* Ca4Ag2Sn (#166): r2SCAN wavelength (dip in reflectance) 720 nm, reflectance (dip in reflectance) 58 %
* MgTiCo2 (P4/mmm): r2SCAN volume 13.6 Å³ per atom
* Sb2OSeS (#12): r2SCAN+rVV10 elastic constant (C11) 46.3 GPa, elastic constant (C12) 10.1 GPa, elastic constant (C13) 11.2 GPa, elastic constant (C22) 113 GPa, elastic constant (C23) 21.6 GPa, elastic constant (C33) 55.6 GPa
* Au5Si2Bi2 (#2): r2SCAN density 12.4 g/cm³